La3O3Sb [C2/m], Te_Sb, growth conditions giving the lowest defect formation energy by r2SCAN with HSE06 band edges → ΔH_f (E_F = E_VBM + E_g/2) 0.53 eV
P6Rb4Se18Th2 [P-1], N_Se, site multiplicity 2, Wyckoff letter i, coordinates 0.11, 0.27, 0.83 by r2SCAN+rVV10 with HSE06 band edges → number of unpaired electrons in the +1 charge state 0.00, number of unpaired electrons in the 0 charge state 1, number of unpaired electrons in the -1 charge state 0.00
Hf6N8Sc(111) slab [Fm-3m], terminated by half a layer of Hf, with 4 N beneath by r2SCAN → surface energy γ 2.7 J/m^2
antiperovskite ClNa3O, Ce_Na by r2SCAN with HSE06 band edges (remark: further charges may be stable) → ZPL energy for electron capture by the +3 charge state 2.71 eV, relaxation energy for electron capture in charge state +3 1.59 eV, ⟨ħω⟩ (e⁻ capture, initial q = +3) 60 meV, lower-bound Huang-Rhys factor for capture of an electron by the defect with charge +3 26.4, classical nonradiative multiphonon (NMP) barrier for electron capture in charge state +3 0.20 eV, peak photon energy emitted if electron capture by the +3 charge state is radiative 1.12 eV
NbO4V(110) slab [C2/m], O-terminated, with O and V beneath by r2SCAN+U → surface energy γ 0.9 J/m^2
nickel monoboride (NiB) [Cmcm], (010) face, Ni-terminated, with B beneath by r2SCAN → azimuthally averaged tensile surface stress 3.0 N/m
In2SSe2 [I41md], S_i by r2SCAN+rVV10 with HSE06 band edges → photoluminescence linewidth at 300 K for recombination of a valence-band hole with the defect in charge state -2 0.44 eV
YMn2Si2 [I4/mmm], (101) surface, ending in Y over Mn and, on the other side, ending in Mn over Si by r2SCAN → averaged surface energy E_surf 1.92 J/m^2, azimuthally averaged mean surface stress (tensile > 0) -0.6 N/m
γ-CuMoO4 [P-1], (01-1) surface, ending in 3 O over O by r2SCAN → outward shift δz of outer O atoms with respect to mid-slab -0.06 Å
zinc-blende Si0.5Ge0.5 [F-43m], nearest-neighbor H_i–C_Si pair, ordered alloy phase by HSE06 (remark: C_Si–H_i can rearrange into a lower defect; C_Si(0) can rearrange into a lower defect) → complex binding energy (positive = bound) for C_Si^0 + H_i^0 -> (C_Si-H_i)^0 1.48 eV
CdCu2GeS2Se2 [Fmm2], H_i by r2SCAN with HSE06 band edges → (−1/+1) thermodynamic transition level above the valence band edge 1.03 eV, (−1/+1) thermodynamic transition level below the conduction band edge 0.18 eV
Be2Si2As3P [C2], As vacancy, site 4c at 0.25 0.26 0.77, in the growth that favours it most by r2SCAN with HSE06 band edges → formation energy (charge +1, Fermi level at VBM) 1.89 eV, formation energy (charge 0, Fermi level at VBM) 2.67 eV, formation energy (charge -1, Fermi level at VBM) 4.05 eV
ZnO [F-43m], Li on Zn's site by HSE06 (remark: further charges may be stable) → (−1/0) thermodynamic transition level above the valence band edge 0.03 eV, (−1/0) thermodynamic transition level below the conduction band edge 2.38 eV [observed: ZnO (P63mc): defect level above the valence band 800 meV (for Li, deep acceptor, Li on Zn site), defect level above the valence band 0.7 eV (for Li, deep acceptor, from zero-phonon energy derived with Huang-Rhys factor, photoluminescence)]
MgCd4Se5 [I-4], Mg on Cd's site, in the growth that favours it most by r2SCAN+rVV10 with HSE06 band edges → formation energy (charge +2, Fermi level at VBM) 0.83 eV, formation energy (charge 0, Fermi level at VBM) 0.02 eV
AlCa8Ga2(010) slab [C2/m], AlCa8Ga2-terminated, with AlCa8Ga2 beneath by r2SCAN → outward shift δz of outer Al atoms with respect to mid-slab -0.10 Å, outward shift δz of outer Ga atoms with respect to mid-slab -0.42 Å
BBaF10P(11-20) slab [P-62m], terminated by 4 F, with 2 F, FP2 and 2 F beneath, from the bulk band edges by r2SCAN → electron affinity χ 2.2 eV
Cu2S2SeSi [Imm2], V_Cu by HSE06 → (−1/0) thermodynamic transition level above the valence band edge 0.06 eV, (−1/0) thermodynamic transition level below the conduction band edge 1.21 eV
Al2MgTe4(001) slab [I-4], terminated by half a layer of Al, with 2 Te beneath, from the bulk band edges by r2SCAN+rVV10 → valence band maximum below the vacuum level 6.7 eV
barium yttrium oxide (BaY2O4) [Pnma], Ho_Y, 4c position, (x, y, z) = (0.08, 0.25, 0.89), growth chemical potentials minimizing the defect's E_form by r2SCAN with HSE06 band edges → ΔH_f (E_F = E_VBM + E_g/2) 0.09 eV
B3 aluminum arsenide, nearest-neighbor H_i–O_As pair by HSE06 → metastable (+1/+2) thermodynamic transition level above the valence band edge 0.86 eV, metastable (+1/+2) thermodynamic transition level below the conduction band edge 1.23 eV
Ga5W2(110) slab [P4/mbm], WGa2-terminated, with 2 Ga beneath by r2SCAN → outward shift δz of outer W atoms with respect to mid-slab -0.23 Å, outward shift δz of outer Ga atoms with respect to mid-slab 0.19 Å
calcium cyanamide (CaCN2) [Pnma], (011) face, N-terminated, with CaC beneath, from the bulk band edges by HSE06 → electron affinity χ 0.3 eV
monoclinic ZrO2 [P21/c], N on O's site next to Si on Zr's site by HSE06 (remark: the host may rearrange around N_O–Si_Zr(+7); N_O–Si_Zr(+7) may not be converged) → M_tot (q = +7) 0 μB
AgCaSb [Pnma], Li_Ca, growth conditions giving the lowest defect formation energy by r2SCAN with HSE06 band edges (remark: Its formation energy is below zero at every Fermi level, so either the crystal takes up this defect in bulk, or a competing phase that would limit it isn't listed) → ΔH_f (E_F = E_VBM + E_g/2) -0.37 eV